[TASK] Hf2As [P-62m], (10-10) surface, 6.2 Å film: workfunction = 3.39 eV
[rMS-RPBEl] SmSF [#129]: magnetic moment per atom = 1.67 μ_B/atom
[r²SCAN] SrBeSbH [#156]: V/N = 19.2 Å³/atom
[r²SCAN] Cu3Ge [#221], (311) face, 4.4 Å film: surface formation energy = 1.14 J m⁻²